dissociation of ReOF2⁻ into ReOF and F⁻ in the gas phase / ωB97M-V//ωB97X-D3(BJ) (remark: not checked against measurements; a ground state's spin is unsure) / ΔE_diss(0 K): 3.78 eV
gas-phase reaction P(SH)2⁻ → P(SH)⁻ + SH / ωB97M-V//ωB97X-D3(BJ) (remark: not checked against measurements) / ΔE_diss(0 K): 3.17 eV
gas-phase dissociation InMe(nPr)⁺ → InMe⁺ + nPr / ωB97M-V//ωB97X-D3(BJ) (remark: not checked against measurements) / ΔE_diss(0 K): 2.68 eV
dissociation of TaClBr2⁻ into TaClBr⁻ and Br in the gas phase / ωB97M-V//ωB97X-D3(BJ) (remark: not checked against measurements; a ground state's spin is unsure) / ΔE_diss(0 K): 3.93 eV
gas-phase elimination of atomic oxygen from SeO2F2⁺ yielding SeOF2⁺ / ωB97M-V//ωB97X-D3(BJ) (remark: not checked against measurements; unsure, as CCSD(T) disagrees) / ΔE_diss(0 K): 1.19 eV
gas-phase unimolecular decomposition of the BO(OH) cation to the BO cation and neutral OH / ωB97M-V//ωB97X-D3(BJ) (remark: not checked against measurements) / ΔE_diss(0 K): 7.34 eV
gas-phase dissociation AlMe(hfac)⁻ → AlMe + hfac⁻, hfac: hexafluoroacetylacetonato / ωB97M-V//ωB97X-D3(BJ) (remark: not checked against measurements; a ground state's spin is unsure) / ΔE_diss(0 K): 2.65 eV
dissociation of AsHBr⁻ into AsBr⁻ and H in the gas phase / ωB97M-V//ωB97X-D3(BJ) (remark: not checked against measurements) / ΔE_diss(0 K): 2.96 eV
dissociation of SiH2FBr⁻ into SiH2Br and F⁻ in the gas phase / ωB97M-V//ωB97X-D3(BJ) (remark: not checked against measurements) / ΔE_diss(0 K): 3.27 eV
gas-phase dissociation ZnMe(OEt)⁺ → Zn(OEt) + CH3⁺ / ωB97M-V//ωB97X-D3(BJ) (remark: not checked against measurements) / ΔE_diss(0 K): 4.12 eV
gas-phase dissociation SiMe2(OEt)2⁺ → SiMe2(OEt)⁺ + OEt / ωB97M-V//ωB97X-D3(BJ) (remark: not checked against measurements; a structure keeps a stray imaginary mode) / ΔE_diss(0 K): 1.80 eV
dissociation of PF2Br⁻ into PFBr and F⁻ in the gas phase / ωB97M-V//ωB97X-D3(BJ) (remark: not checked against measurements) / ΔE_diss(0 K): 2.84 eV
gas-phase Cl-loss channel InCl3(OH2)⁻ → InCl2(OH2)⁻ + Cl (parent anion made up of loosely bound fragments) / ωB97M-V//ωB97X-D3(BJ) (remark: not checked against measurements) / ΔE_diss(0 K): 2.70 eV
the gas-phase dissociation ZnCl(OiPr)⁻ → Zn(OiPr)⁻ + Cl / ωB97M-V//ωB97X-D3(BJ) (remark: not checked against measurements) / ΔE_diss(0 K): 3.55 eV
the gas-phase dissociation SiCl(OMe)⁺ → Si(OMe)⁺ + Cl / ωB97M-V//ωB97X-D3(BJ) (remark: not checked against measurements) / ΔE_diss(0 K): 1.62 eV
gas-phase dissociation Ta(NtBu)(NEt2)3⁻ → Ta(NEt2)3⁻ + NtBu / ωB97M-V//ωB97X-D3(BJ) (remark: not checked against measurements; the double hybrid and the other functionals disagree; the ion is at best metastable) / ΔE_diss(0 K): 6.05 eV
gas-phase dissociation SiMe(OMe)⁻ → Si(OMe) + CH3⁻ / ωB97M-V//ωB97X-D3(BJ) (remark: not checked against measurements; more diffuse functions might bind the anion more; the ion is at best metastable) / ΔE_diss(0 K): 3.17 eV
gas-phase dissociation GeH2(thf)⁺ → GeH(thf)⁺ + H, thf: tetrahydrofuran / ωB97M-V//ωB97X-D3(BJ) (remark: not checked against measurements) / ΔE_diss(0 K): 1.69 eV
dissociation of PtCl⁻ into Pt⁻ and Cl in the gas phase / ωB97M-V//ωB97X-D3(BJ) (remark: not checked against measurements; unsure, as CCSD(T) disagrees; includes a large, rough spin-orbit shift) / ΔE_diss(0 K): 3.69 eV
gas-phase dissociation HfF4(OMe2)⁺ (in loosely held pieces) → HfF4⁺ + Me2O / ωB97M-V//ωB97X-D3(BJ) (remark: not checked against measurements) / ΔE_diss(0 K): 4.56 eV
gas-phase unimolecular decomposition of the CF3OCH3 cation to the CF3 cation and neutral OCH3, parent molecule: methyl trifluoromethyl ether / ωB97M-V//ωB97X-D3(BJ) (remark: not checked against measurements) / ΔE_diss(0 K): 2.04 eV
the gas-phase dissociation ZnCl(OMe)⁻ → ZnCl⁻ + OCH3 / ωB97M-V//ωB97X-D3(BJ) (remark: not checked against measurements) / ΔE_diss(0 K): 2.04 eV
the gas-phase dissociation B2Br4⁻ → BBr2BBr + Br⁻, parent molecule: diboron tetrabromide / ωB97M-V//ωB97X-D3(BJ) (remark: not checked against measurements) / ΔE_diss(0 K): 2.69 eV
the gas-phase dissociation Ti(GeH3)Cl3⁺ (rearranged) → TiCl3⁺ + GeH3 / ωB97M-V//ωB97X-D3(BJ) (remark: not checked against measurements) / ΔE_diss(0 K): 2.74 eV